Simulation summary

Formula & System & Theory & Remark & Enthalpy barrier at 298 K with respect to the free reactants on the singlet potential energy surface [kJ mol⁻¹] \\
\hline
the gas-phase reaction MoOF4 + SiH3OH → MoO(OSiH3)F3 + HF & second reactant: a molecular model of a lone silanol, in its smallest model; surface modeled: silica & PBE0-D3(BJ)//ωB97X-D3(BJ) & not checked against measurements & 12.0 \\